| compound | space group | case | method | remark | heat of formation [eV atom⁻¹] |
|---|---|---|---|---|---|
| VMo₄ | R3̄m | - | r2SCAN meta-GGA | - | -0.09 |
| CdGaSbSe | R3m | - | PET-OMAD-S (machine-learned potential) | - | -0.34 |
| Hf₂VC₃ | I4/mmm | - | HSE06 hybrid DFT | doubtful: it includes the strain energy of another functional's geometry | -0.72 |
| BaSrZrTaO₆ | F4̄3m | - | MACE-MPA-0 (machine-learned potential) | - | -3.19 |
| ZnHfO₃ | R3c | - | RPA@r²SCAN | - | -2.90 |
| ScTiO | P4/nmm | - | DFT (PBEsol) | - | -2.05 |
| Hf₃WPd₄Si₄ | Pm | - | optB86b-vdW | doubtful: it includes the strain energy of another functional's geometry | -0.75 |
| Ni₃CuSn₃ | Cm | - | DFT (PBEsol) | - | -0.14 |
| Sc2Ni2Si | Immm | - | DFT-LDA | doubtful: it includes the strain energy of another functional's geometry | -0.76 |
| KSr₂BiO₅ | Immm | - | MACE-MPA-0 (machine-learned potential) | - | -2.06 |
| ZnCd₄S₄Se | P1 | - | DFT (PBEsol) | - | -0.65 |
| NbRu₃Ni₂Al₄ | Amm2 | - | SevenNet-0 (machine-learned potential) | - | -0.66 |
| W₄C₃Si | P6₃/mmc | - | mBEEF | - | 0.32 |
| GdScSb | P4/nmm | - | rMS-RPBEl | doubtful: it includes the strain energy of another functional's geometry | -0.88 |
| Cd₅S₂Te₃ | Imm2 | - | r2SCAN meta-GGA | - | -0.64 |
| Ti₄NbGa₃ | I4/mcm | - | HSE06 hybrid DFT | doubtful: it includes the strain energy of another functional's geometry | -0.49 |
| Sr₃CaAu₂O₄Cl₂ | Pm | - | DFT-LDA | doubtful: it includes the strain energy of another functional's geometry | -2.34 |
| Cs₂PtF₆ | P3̄m1 | - | TM | doubtful: it includes the strain energy of another functional's geometry | -2.26 |
| Sc2Co3Al | R-3m | - | r2SCAN meta-GGA | doubtful: it includes the strain energy of another functional's geometry | -0.30 |
| MnFe₅ | P6/mmm | - | WC | doubtful: it includes the strain energy of another functional's geometry | 0.20 |
| Ti5MoZn4 | P4/mmm | - | DFT (PBEsol) | - | -0.21 |
| LuSc₃H₄O₄Se₄ | Cm | - | AM05 | doubtful: it includes the strain energy of another functional's geometry | -1.91 |
| CdHg₄SeS₃Te | C222 | - | DFT-LDA | doubtful: it includes the strain energy of another functional's geometry | -0.32 |
| SrMgZnGa₂ | I4̄m2 | - | MACE-MPA-0 (machine-learned potential) | - | -0.35 |
| HfCo₄Ge₆ | I4̄2m | - | r2SCAN meta-GGA | - | -0.17 |
| Ca₃Au₉Sn₂ | C2/m | - | DFT (PBEsol) | doubtful: it relaxed to a cell whose proportions differ from the given one's by over 8% | -0.50 |
| Ca₃Bi₂Sb | P6₃/mcm | - | r²SCAN+SOC | doubtful: it includes the strain energy of another functional's geometry | -0.97 |
| HMnCl3 | P-1 | sheet, 1 layer | rVV10 | not the ground state | -0.92 |
| CaAu₂GaGe | P4/nmm | - | DFT-LDA | doubtful: it includes the strain energy of another functional's geometry | -0.58 |
| Ti₂RhN | R3̄m | - | r2SCAN meta-GGA | - | -1.30 |
| ScHfIrPd | F4̄3m | - | DFT (PBEsol) | - | -0.89 |
| Mn₂AlGa₅ | C222 | - | DFT (PBEsol) | - | -0.07 |